Calculated properties

* HfO2 (P42/nmc), Bi on Hf's site, with the pure elements as reservoirs: rev-vdW-DF2 with HSE06 band edges (remark: not checked against measurements) formation energy with Fermi level in mid gap 7.32 eV, most stable charge with Fermi level in mid gap -1 e
* amorphous multicomponent oxide with In, Ga and Zn cations in a mole ratio of 4:1:1, O atom (of a hydroxyl; neighbours Ga at 1.84 Å (which has 4 O), In at 2.20 Å (6 O); H at 0.967 Å; 0.97 Å from the defect) at interstitial H (charge -1; as a hydroxyl; nearest metals Ga at 2.5 Å, Zn at 2.7 Å, In at 2.7 Å, Zn at 3.1 Å and In at 3.2 Å): r²SCAN (remark: not checked against measurements; a learned potential made the glass; it may ionize in a larger cell; metals trap two of the electrons, and in HSE06 such forms are almost never as stable as charge +1; without the cell's charged background, about 0.2 eV higher per unit of positive charge; with the core hole its sign may differ) initial-state O 1s binding-energy shift (relative to its element's mean in the defect-free film) 0.97 eV, initial-state O 1s binding-energy shift (relative to the same atom without the defect) 1.23 eV